Calculations on a lead dopant on a gallium site (next to 6 Ga, 1 Pd and 7 Ru) in Ru5PdGa6 (C2/m, #12) (1 in every 12 substituted) with r²SCAN yield a substitution energy of 2.25 eV.
Calculations on a ruthenium dopant on a vanadium site in cubic trivanadium silicide (1 in every 24 substituted) with PET-OMat-S (machine-learned potential) yield a substitution energy of -0.68 eV.
With r²SCAN, we obtain for an antimony dopant on a silver site in delafossite silver indium oxide (1 in every 7 substituted) a substitution energy of 0.49 eV.
With MACE-MPA-0 (machine-learned potential), we obtain for an aluminum dopant on a platinum site in Pt3In7 (Im-3m, #229) (1 in every 12 substituted) a substitution energy of 1.76 eV.